DFT results

CaAl2SiO6 [Cc] by r²SCAN -> elastic stiffness constant C11 259 GPa, elastic stiffness constant C12 90.9 GPa, elastic stiffness constant C13 84.2 GPa, elastic stiffness constant C22 260 GPa, elastic stiffness constant C23 88.6 GPa, elastic stiffness constant C33 283 GPa